First-principles data

## hexagonal Zr6AuSb2 in P-62m
DFT-r2SCAN results
free-carrier plasma energy without interband screening: 2.90 eV
lowest bare plasma energy over all polarisations: 1.57 eV
lowest plasmon frequency: 16.26 eV
absorptance averaged over the solar spectrum in the opaque limit: 45 %
daylight transmittance of a 10 nm film: 23 %
spectral width of the hyperbolic regime: 0.00 eV

## rhombohedral La2Ru3Ir in R-3m
DFT-r2SCAN results
intensity reflection coefficient at 450 nm: 56 %
intensity reflection coefficient at 550 nm: 63 %
intensity reflection coefficient at 633 nm: 68 %
intensity reflection coefficient at 650 nm: 68 %